Ca$_{2}$MgPt$_{4}$Al$_{3}$ intermetallic [P-4m2], substitutional Ag on the Mg site (Ag$_{Mg}$), site fraction 1/4 / PET-OMAD-S (machine-learned potential) / substitution energy E$_{sub}$ 0.93 eV
silver gallium telluride (AgGaTe$_{2}$) [P2$_{1}$/c] / HISS+SOC / calculated bandgap energy 1.43 eV; vs measured: AgGaTe2 (chalcopyrite, I-42d): band gap 1.32 eV (direct)